Simulation summary

Task: estimate the RPBE//r2SCAN+rVV10 result for the reaction O-H* + Si2Cl6 → O-Si(SiCl3)Cl2* + HCl (first ligand exchange; SiCl3 = trichlorosilyl) on dried amorphous SiO2, with strained, exposed Si and 1.4 free OH per nm² (A_cell = 1.45 nm²) (remark: not checked against measurements; may bind too strongly, as part of the slab is held; one patch of a glass that a learned potential made).
Answer: E(pre-reaction complex) − E(surface) − E(gas-phase reactant) 0.60 eV